Computed values

According to DD-RSH-CAM with spin-orbit coupling, AlPSeZn (space group Pmn21, no. 31) has a calculated excess of the least direct gap over the band gap by DD-RSH-CAM of 0.00 eV. At the DD-RSH-CAM with spin-orbit coupling level, CsLiZn2Br6 (space group P1) shows a calculated excess of the least direct gap over the band gap by DD-RSH-CAM of 0.00 eV.